Calculated properties

Calculations on a substitutional Mg impurity in elemental silicon-I (charge 0, spin 1, about C3v symmetry, nucleus: Si with 4 Si at 2.32 to 2.36 Å, 2.32 Å from the atom with the most spin, mean of 3 alike) with DFT-HSE06 (remark: the isotropic part lacks core polarization) yield a principal ²⁹Si hyperfine value (smallest in size) of 1.81 MHz, a principal ²⁹Si hyperfine value (middle in size) of 3.84 MHz and a principal ²⁹Si hyperfine value (largest in size) of 4.77 MHz.